FeTiGe (P-62m); r2SCAN; cell volume per atom 14 Å³ per atom